First-principles data

[DFT-PBE] Ta2ReB2 (space group P4/mbm): heat of formation = -0.7 eV per atom
[PBE+U] BaCo4SnO7 (space group I-4): net magnetic moment μ = 0.0 Bohr magnetons per atom
[r²SCAN+rVV10] Ir3SbS4 (space group No. 5): mean atomic volume = 17 A^3/atom
[DFT (r2SCAN)] InAuTb (space group No. 186) (remark: 4f moments left out): net magnetic moment μ = 0.0 Bohr magnetons per atom
[r²SCAN+rVV10] Ba2CuO2Cl2 (space group I4/mmm): mean atomic volume = 20 A^3/atom
[DFT (r2SCAN)] Ta2BiLuO8 (space group No. 5): mass per unit volume = 9.68 g/cm^3, formation energy ΔEcp relative to the most competing phases = 35 meV/atom, cohesive energy = 6.71 eV per atom
[hybrid DFT (HSE06)] Au3LaI6 (space group No. 148): calculated band gap = 3.1 eV
[r²SCAN+rVV10] Ba2AsI (space group No. 166): mass per unit volume = 4.80 g/cm^3, formation energy ΔEcp relative to the most competing phases = -69 meV/atom, cohesive energy = 4.00 eV per atom